Calculated properties

When ZrHfSi2Se8 (space group I-4m2, no. 119) is calculated with MACE-MPA-0 (machine-learned potential), the Hill shear modulus is 20.80 GPa, the VRH-averaged elastic modulus E is 54.74 GPa, the elastic constant C11 is 66.54 GPa, the elastic constant C12 is 22.64 GPa, the elastic constant C13 is 43.01 GPa and the elastic constant C33 is 141.9 GPa.
When Li3Y (space group Fm-3m, no. 225) is calculated with SevenNet-0 (machine-learned potential), the Hill shear modulus is 8.95 GPa, the VRH-averaged elastic modulus E is 23.77 GPa, the elastic constant C11 is 31.38 GPa, the elastic constant C12 is 18.75 GPa, the elastic constant C44 is 11.31 GPa and the Poisson's ratio (Voigt–Reuss–Hill average) is 0.327.
We ran PET-OMat-S (machine-learned potential) on ZnCa2Ge3H2 (space group Pm, no. 6) and found that its Hill shear modulus is 26.19 GPa, its VRH-averaged elastic modulus E is 66.09 GPa, its Poisson's ratio (Voigt–Reuss–Hill average) is 0.262, its polycrystalline P-wave velocity is 4.367 km/s, its polycrystalline shear wave velocity is 2.481 km/s and its Debye temperature (elastic) is 314.3 K.
Measurements on GaP (F-43m) find a shear modulus of 58 GPa (zincblende, isotropic polycrystal average), a Young's modulus of 140 GPa, a Poisson's ratio of 0.31 (single crystal) and a Knoop hardness of 945 kgf/mm² (zincblende). When GaP is calculated with GGA-PBEsol, the Hill shear modulus is 53.54 GPa, the VRH-averaged elastic modulus E is 132.8 GPa, the energy difference ΔE with respect to the Pa-3 phase is -144.4 meV/atom, the Poisson's ratio (Voigt–Reuss–Hill average) is 0.241 and the Vickers hardness predicted by an empirical model is 8.084 GPa.
When In3P2Sb (space group C222) is calculated with PET-MAD-S 1.6 (machine-learned potential), the Hill shear modulus is 26.44 GPa, the VRH-averaged elastic modulus E is 68.59 GPa, the largest normal-mode wavenumber at the simulation cell's Brillouin-zone center is 308.0 cm^-1, the total energy with respect to the I-4m2-ordered phase is 3.842 meV/atom, the Poisson's ratio (Voigt–Reuss–Hill average) is 0.297 and the Vickers hardness predicted by an empirical model is 3.993 GPa.
When TaNb3C4 (space group Pmmm) is calculated with MACE-MPA-0 (machine-learned potential), the Hill shear modulus is 188.0 GPa, the VRH-averaged elastic modulus E is 477.3 GPa, the Poisson's ratio (Voigt–Reuss–Hill average) is 0.270, the polycrystalline P-wave velocity is 8.019 km/s, the polycrystalline shear wave velocity is 4.504 km/s and the Debye temperature (elastic) is 663.5 K.
We ran r²SCAN on Ti2PbBaO6 (space group Fm-3m, no. 225) and found that its Hill shear modulus is 110.8 GPa, its VRH-averaged elastic modulus E is 277.6 GPa, its elastic constant C11 is 315.6 GPa, its elastic constant C12 is 122.4 GPa and its elastic constant C44 is 121.5 GPa.
We ran PET-MAD-S 1.6 (machine-learned potential) on W3Mo3PtAg (space group Pmmm) and found that its Hill shear modulus is 78.75 GPa, its VRH-averaged elastic modulus E is 212.1 GPa, its Poisson's ratio (Voigt–Reuss–Hill average) is 0.347, its polycrystalline P-wave velocity is 4.704 km/s, its polycrystalline shear wave velocity is 2.279 km/s and its Debye temperature (elastic) is 304.9 K.